{"compound": "TiSn₃S₃Se₅", "space_group": "#6", "method": "rVV10", "shear modulus (Hill average) [GPa]": 15.78, "Young's modulus (Hill average) [GPa]": 41.16, "Poisson's ratio (Hill average)": 0.304}
{"compound": "Sc₆In₂N(111) surface", "space_group": "#225", "system": "20.6 Å slab", "method": "LDA", "remark": "doubtful: it includes the strain energy of another functional's geometry", "surface energy [J/m2]": 1.5}
{"compound": "ZrCo₄Pd", "space_group": "#216", "system": "Pt_Co defect, substitution level 1/16", "method": "PBEsol+DMFT", "largest lasting moment of a d shell in the paramagnet [μB]": 0.754, "largest instantaneous moment of a d shell [μB]": 1.587}
{"compound": "Sr2Bi2O2Se3", "space_group": "C2/m", "system": "(010) surface, 4.1 Å film", "method": "HSE12", "electron affinity [eV]": 2.5}
{"compound": "Be₂HgZnSe₄(010) surface", "space_group": "#8", "system": "9.7 Å slab", "method": "HSE06", "computed smallest direct gap [eV]": 2.572}
{"compound": "Y₆SbP₂Se₃", "space_group": "#2", "system": "Br_P defect, substitution level 1/6", "method": "HSE06", "density of states within about 0.4 eV of the Fermi level [states/eV per atom]": 0.294}
{"compound": "InGa5AlSb7", "space_group": "Cm", "system": "neutral Sb vacancy (site 4 of 7), 28-atom cell", "method": "r²SCAN", "mean outward shift of the defect site's first shell of neighbours [Å]": -0.184, "largest shift of a host atom [Å]": 0.724}
{"compound": "BaCaC2O6", "space_group": "P21/m", "system": "P substituting for O (site 4 of 4), 1 in 24", "method": "CAM-B3LYP", "remark": "doubtful: the cell isn't fully relaxed", "computed widest gap near the Fermi level [eV]": 5.189, "computed gap between filled and empty levels [eV]": 5.189, "net spin moment of the cell [μB]": 1, "largest spin moment on one atom [μB]": 0.242}
{"compound": "TiAuAl", "system": "(112̄0) thin film, approx. thickness 9 Å, Ga instead of the outermost Al", "method": "LDA", "work function [eV]": 4.9}
{"compound": "ZrPtCuAl", "space_group": "F-43m", "system": "neutral Al vacancy, 32-atom cell, from the pure elements", "method": "PET-OMat-S (machine-learned potential)", "formation energy [eV]": 1.3}
{"compound": "wurtzite indium monoarsenide", "system": "Al_In defect, substitution level 1/18", "method": "LDA", "remark": "doubtful: it includes the strain energy of another functional's geometry", "substitution energy [eV]": -0.5}
{"compound": "BaRhAl₆", "space_group": "#123", "system": "neutral V_Rh defect, 32-atom supercell", "method": "r²SCAN", "mean outward shift of the defect site's first shell of neighbours [Å]": 0.077, "largest shift of a host atom [Å]": 0.078}
{"compound": "WMo₄Ge₁₀", "space_group": "#69", "method": "HSE06", "computed band gap [eV]": 0.0}
{"compound": "GeSi₅(100) surface", "space_group": "#31", "system": "7.7 Å thick hydrogen-passivated film", "method": "r²SCAN", "surface energy relative to the bulk and H2 molecules [J/m²]": 0.177}
{"compound": "La3NOS2", "space_group": "C2/m", "system": "(100) surface, 7.8 Å film", "method": "N12", "electron affinity [eV]": 2.3}
{"compound": "BaTiNiAs2", "space_group": "I-4m2", "system": "(100) surface, 6.0 Å film", "method": "r2SCAN+rVV10", "largest spin moment on one atom [μB]": 0.630}
{"compound": "SrPd3Au2", "space_group": "P6/mmm", "method": "r²SCAN", "density of states within about 0.4 eV of the Fermi level [states/eV per atom]": 0.532}
{"compound": "ZnHgS2", "space_group": "Pmc21", "method": "HSE12s", "computed band gap [eV]": 1.7}
{"compound": "beta-zirconium monosilicide", "system": "Mn_Si defect, substitution level 1/12", "method": "PBEsol", "substitution energy [eV]": 2.2}
{"compound": "BaLaF₅", "space_group": "#123", "method": "B3LYP", "computed band gap [eV]": 8.4}
{"compound": "Hf₃Ti₂NbO₁₀", "space_group": "#8", "system": "neutral V_Hf defect (site 1 of 3), 48-atom simulation cell, with respect to the elemental phases", "method": "HSE06", "remark": "doubtful: it includes the strain energy of another functional's geometry", "formation energy [eV]": 1.4}
{"compound": "Zr₅Sn₃Si", "space_group": "#193", "system": "As_Sn defect, substitution level 1/12", "method": "r²SCAN", "lattice constant a [Å]": 8.643, "lattice constant c [Å]": 5.855, "mean distance from the doped site to its 13 nearest neighbours [Å]": 3.171, "change in volume per atom [%]": -1.122}
{"compound": "Ga₂AlP₃", "space_group": "#156", "system": "neutral V_Al defect (site 2 of 2), 36-atom supercell", "method": "PBEsol", "mean outward shift of the defect site's first shell of neighbours [Å]": -0.210, "largest shift of a host atom [Å]": 0.211}
{"compound": "Hf₂Ti₂N₃", "space_group": "#2", "system": "neutral Tiᵢ defect, 35-atom simulation cell, with respect to the elemental phases", "method": "HSE06", "remark": "doubtful: it includes the strain energy of another functional's geometry", "formation energy [eV]": 6.3}